Computed values

MS1 predicts that Pd2CuIn (P4/mmm, no. 123) has a heat of formation of -0.42 eV/atom. GGA-PBEsol gives CdLaCuAsP (Cm) a heat of formation of -0.68 eV/atom. r²SCAN predicts that La4GeZrO10 (Amm2, no. 38) has a heat of formation of -3.31 eV/atom. HSE gives Ir7Pd2 (P-31m, no. 162) a heat of formation of 0.10 eV/atom. HSE predicts that Fe6PtPd (Cm) (remark: doubtful: it includes the strain energy of another functional's geometry) has a heat of formation of -0.18 eV/atom. r2SCAN+rVV10 gives CoNi2Ge (P4/mmm, no. 123) (remark: doubtful) a heat of formation of -0.13 eV/atom. GGA-PBEsol predicts that HfMnSb (P4/nmm, no. 129) has a heat of formation of -0.34 eV/atom. r2SCAN+rVV10 gives HfNbMoS6 (R3, no. 146) (remark: not the ground state; doubtful) a heat of formation of -1.27 eV/atom. OFR2 predicts that Cu3InSnBi (R3, no. 146) (remark: doubtful: it includes the strain energy of another functional's geometry) has a heat of formation of 0.20 eV/atom. PET-OMat-S+D3(BJ) (machine-learned potential) gives ErSBr (Pmmn, no. 59) a heat of formation of -2.22 eV/atom. GGA-PBEsol gives Pb2CdSnS4 (R-3m, no. 166) a heat of formation of -0.53 eV/atom. LDA gives Mg2BeHg9S6Te6 (Cm, no. 8) (remark: doubtful: it includes the strain energy of another functional's geometry) a heat of formation of -0.32 eV/atom.